## rhombohedral SrSb₂HfO₆ (R3)
MACE-MPA-0 (machine-learned potential) results
remark: without LO-TO splitting
highest optical phonon frequency at Γ: 647 cm-1

## tetragonal ZrTiSi₂O₈ (I-4m2)
HSE06 results
theoretical band gap Eg: 4.23 eV

## TaTiSi4 (C2/m)
r2SCAN results
D_calc: 6.594 g/cm³
average nearest-neighbour interatomic distance: 2.652 Å
lattice parameter a: 8.792 Å
b-axis length: 3.244 Å
c lattice constant: 6.479 Å
lattice angle β of the conventional cell: 111.6 degrees

## SrCa2S3 (P-3m1)
MACE-MPA-0+D3(BJ) (machine-learned potential) results
C44: 48.32 GPa
isotropic Poisson ratio (VRH): 0.228
polycrystalline longitudinal sound velocity: 6.023 km s⁻¹
transverse elastic wave velocity in the polycrystal: 3.577 km s⁻¹
elastic-constant Debye temperature TD: 409.4 K

## orthorhombic InAlB₂SbP₃ (Pmm2)
r2SCAN results
ΔHf: -0.03 eV/atom

## CdMoN2 (P63mc)
PBEsol results
volume per atom: 11.7 Å3/atom

## rhombohedral ScBiSbInO₆ (R3), at 6 GPa
AM05 results
theoretical band gap Eg: 2.59 eV

## rhombohedral Pb₄SSe₂Te (R3m), at 3 GPa
HSE06 results
remark: without LO-TO splitting
highest optical phonon frequency at Γ: 213 cm-1

## LuSc3N4 (P-6m2)
PBEsol results
C33: 373.8 GPa
C44: 127.7 GPa
isotropic Poisson ratio (VRH): 0.319

## cubic SrTiIrGa (F-43m)
PBEsol results
harmonic average of the effective mass of holes over crystal directions: 0.395 m₀
G_Hill: 14.37 GPa
VRH-averaged elastic modulus E: 41.43 GPa
C11: 164.2 GPa
C12: 94.34 GPa

## cubic LiTl₂AlF₆ (Fm-3m)
WC results
remark: without LO-TO splitting
highest optical phonon frequency at Γ: 533 cm-1

## V3Ta5 (P4/mmm)
OFR2 results
volume per atom: 16.1 Å3/atom

## orthorhombic SrAgZn₂Sn (Imm2)
PBEsol results
room-temperature resistivity: 20.8 micro-ohm cm

## MgInAlO4 (R3m)
MS0 results
average electron effective mass: 0.32 m₀

## monoclinic ordered Al₀.₇₅In₀.₂₅Se₂ (Cm)
r2SCAN+D3(BJ) results
remark: doubtful: the cell and its end members may not have kept one structure
enthalpy of mixing ΔH_mix from the C2/m end members InSe₂ and AlSe₂: 18.87 meV/atom

## trigonal KRhS₂ (P-3m1)
AM05 results
theoretical band gap Eg: 1.02 eV

## tetragonal ordered Sn₀.₃Si₀.₇ (I-4m2), -3% uniaxial strain along [110]
HSE06 results
volume per atom: 23.7 Å3/atom

## monoclinic Sr₂GeO₄ (P2₁/c)
r2SCAN+D3(BJ) results
theoretical Eg^dir: 4.579 eV

## In2GaAlSb4 (R3m)
PBEsol results
volume per atom: 31.7 Å3/atom

## tetragonal KN3 (I4/mcm), -3% uniaxial strain along [100]
r2SCAN results
low-frequency dielectric constant: 5.1
measured: unstrained KN3 (I4/mcm): static permittivity = 6.9

## trigonal BiGaWO₆ (P312)
r2SCAN results
average electron effective mass: 0.73 m₀

## triclinic RbSnScF₆ (P1)
PBEsol results
harmonic average of the effective mass of holes over crystal directions: 2.884 m₀
G_Hill: 7.97 GPa
VRH-averaged elastic modulus E: 20.13 GPa
isotropic Poisson ratio (VRH): 0.263
polycrystalline longitudinal sound velocity: 2.548 km s⁻¹

## tetragonal LiAg₂SbS₄ (I-4), +1% uniaxial strain along [110]
PBEsol results
volume per atom: 22.6 Å3/atom

## TiVW2N2 (Imm2)
r2SCAN results
ΔHf: -0.71 eV/atom

## CaLaIrZn (Amm2)
PBEsol results
density of states N(E) averaged over approximately EF ± 0.2 eV: 0.704 states/eV per atom
average electron speed at the Fermi level: 3.459 10⁵ m/s
G_Hill: 26.51 GPa
VRH-averaged elastic modulus E: 69.72 GPa
direction-averaged Drude plasma frequency: 3.417 eV
⟨ρλ⟩ (orientational average): 18.09 10⁻¹⁶ Ω m²

## cubic V₃Te (Pm-3m)
PBEsol results
volume per atom: 14.6 Å3/atom

## monoclinic Cu₂B₂STe₃ (C2)
r2SCAN results
Te–neighbour distance averaged over the 2 closest atoms: 2.305 Å

## tetragonal TiWV₂Ge₂ (P4mm)
r2SCAN results
theoretical band gap Eg: 0.00 eV

## trigonal ordered In₀.₂₅Ga₀.₇₅As (P3m1)
r2SCAN results
remark: without LO-TO splitting
highest optical phonon frequency at Γ: 269 cm-1

## orthorhombic NbCuNi₆ (Cmmm), at 8 GPa
HSE06 results
density of states N(E) averaged over approximately EF ± 0.2 eV: 0.363 states/eV per atom

## Lu4N2S2Se (C2/m)
r2SCAN+SOC results
theoretical Eg^dir: 1.832 eV

## rhombohedral Mg₂Cd₃S₃Te₂ (R3m)
HSE06 results
theoretical Eg^dir: 1.025 eV